Calculated properties

Compound; Space group; Case; Method; Remark; Calculated band gap [eV]
MgAl2ZrO6; P-3m1; -; TM; -; 1.69
YSc2In3Se6; C2/m, #12; -; GGA-PBEsol; doubtful: it relaxed to a cell whose proportions differ from the given one's by over 8%; 0.03
In2Ga2STe3; P3m1, #156; biaxial ε_∥ = -3%, (0001) plane; HISS; -; 1.63
Al4CO4; Cmc2_1, #36; +2% strain along the [010] axis, no transverse cell relaxation; LDA; -; 3.81